Calculated properties

Task: estimate the PBEsol result for PbSnZn2Te4 [C2/m, monoclinic].
Answer: E_f -0.22 eV/atom

Q: What does r2SCAN give for Ge2S3 [R-3] (remark: doubtful: it includes the strain energy of another functional's geometry)?
A: The E_f is -0.14 eV/atom.

Task: estimate the BEEF-vdW result for Cd3Sc3Bi3SeS2 [Cm].
Answer: E_f -0.49 eV/atom

Q: What does r²SCAN+SOC give for chalcostibite copper antimony disulphide (remark: doubtful: it includes the strain energy of another functional's geometry)?
A: The E_f is -0.33 eV/atom.
When it is measured, the formation enthalpy is -119 kJ/mol (298 K, EMF).